DFT results

| Compound | Case | Method | Remark | Equilibrium defect charge state across the full band gap of In₀.₅Ga₀.₅As [e] |
|---|---|---|---|---|
| interstitial O near the interface of Al2O3 on cation-terminated In0.5Ga0.5As(001) | 3.0 Å into the In0.5Ga0.5As from interface 2, the lower cation-terminated (001) face of In0.5Ga0.5As against Al2O3, bonded to 1 As + 1 Ga at charge 0, bonded to 2 Al + 1 Ga at charge -2 | HSE06 | one site in one model; shallow levels aren't counted | 0.00 |